Crystal  Case  Theory  Remark  Mean initial-state ΔE_B(O 1s) relative to the same atoms with no defect [eV]
amorphous InGaZnO4 of low density (4.75 g/cm³)  11 O atoms (those within 4 Å of the defect) at an O vacancy holding one H (charge -1; as H on metal; the missing O was bonded to 1 In, 1 Ga and 1 Zn; nearest metals In at 1.7 Å, Zn at 1.8 Å, Ga at 2.3 Å, In at 3.7 Å and In at 4.2 Å)  r2SCAN  not checked against measurements; a learned potential made the glass; metals trap two of the electrons, and in HSE06 such forms are almost never as stable as charge +1; without the cell's charged background, about 0.2 eV higher per unit of positive charge  -0.06